Simulation summary

1. CH₃C(CH₂)CH₃(a) → CH₃C(CH)CH₃(a) + H(a) on RuAl(110)-Al/Ru: rev-vdW-DF2 C–H distance in the transition state, breaking bond 1.60 Å, absolute value of the transition-state imaginary frequency, frozen slab 782 cm⁻¹, Q_ads^TS (Bader, net) -0.62 e, ΔZPE‡ (forward) -0.13 eV
2. the reaction hfac* → CF3C(O)CC(CF3)O* + H* on Ir(100), hfac: hexafluoroacetylacetonate: rev-vdW-DF2 C–H distance in the transition state, breaking bond 1.36 Å, absolute value of the transition-state imaginary frequency, frozen slab 634 cm⁻¹, Q_ads^TS (Bader, net) -1.11 e, ΔZPE‡ (forward) -0.16 eV
3. reaction Ru(chd)(CO)3* + O* → Ru(cyclo[CH2CHCHCHCHCH])(CO)3* + OH* on Ru(10-15) precovered with 5.9 O per nm², 1.69 nm² cell, chd: 1,3-cyclohexadiene: rev-vdW-DF2 (remark: the layer rearranges into a higher form than its reference, and a lower one may exist; the search may have missed a lower arrangement of the layer) C–H distance in the transition state, breaking bond 1.38 Å, TS H···O distance (bond formation) 1.26 Å, absolute value of the transition-state imaginary frequency, frozen slab 1385 cm⁻¹, Q_ads^TS (Bader, net) -1.42 e, ΔZPE‡ (forward) -0.18 eV
4. reaction Rh(C2H4)2(acac)* → Rh(CH3C(O)CHC(CH2)O)(C2H4)2* + H* on Rh(211) precovered with 5.6 Al per nm², 1.78 nm² cell, acac: acetylacetonate: rev-vdW-DF2 C–H distance in the transition state, breaking bond 1.47 Å, absolute value of the transition-state imaginary frequency, frozen slab 901 cm⁻¹, Q_ads^TS (Bader, net) -1.51 e, ΔZPE‡ (forward) -0.21 eV